Computed values

A Ga atom (bonded to 4 O; 2.78 Å from the defect) at an O vacancy holding one H (charge -1; as H on metal; the missing O was bonded to 1 In, 1 Ga and 1 Zn; nearest metals In at 1.7 Å, Ga at 1.8 Å, Zn at 2.1 Å, Zn at 2.8 Å and Ga at 3.1 Å) in a-InGaZnO$_{4}$ obtained at a quenching rate of 3 K ps⁻¹ was studied in DFT (r2SCAN) (remark: such values missed their lab check; a learned potential made the glass; metals trap two of the electrons, and in HSE06 such forms are almost never as stable as charge +1), where its C_Q (e²qQ/h) of ⁷¹Ga equals 31.7 MHz and its asymmetry η$_{Q}$ of the quadrupole coupling tensor equals 0.83.